- the reaction BH3* → BH2* + H* on Ru(10-15) precovered with 1.8 acac per nm², 1.69 nm² cell, acac: acetylacetonate: optB88-vdW//rev-vdW-DF2 (remark: the same calculation in rev-vdW-DF2 missed its lab check on clean surfaces' barriers; the barrier may be too high, as the path starts above the reactants' lowest state) forward activation barrier from the adsorbed reactant 0.47 eV, reverse activation barrier from the separately adsorbed products 0.98 eV